[r²SCAN] Rb2PdPtO4 (Amm2), -1.2% biaxial strain in the (100) plane: lattice constant a = 6.009 Å, lattice constant b = 4.715 Å, lattice constant c = 11.90 Å, density = 5.283 g/cm³, mean distance to the nearest neighbour = 2.172 Å, shortest distance from O to its first shell of neighbours = 1.963 Å
[GGA-PBEsol] trigonal cobalt vanadium germanide (CoV3Ge2) (P3m1): formation energy = -0.25 eV/atom
[SevenNet-l3i5 (machine-learned potential)] rhombohedral rubidium copper bismuth arsenide (Rb5CuBiAs) (R3m): lowest optical phonon at the zone centre (negative if imaginary) = 31.76 cm⁻¹
[PET-OMat-S (machine-learned potential)] hexagonal scandium cobalt boride (ScCo3B2) (P6/mmm) (remark: without LO-TO splitting): highest zone-center phonon frequency = 670 cm-1